Calculated properties

MACE-MPA-0 (machine-learned potential) run on Sr2AuP [R-3m] finished: volume = 31.7 Å³/atom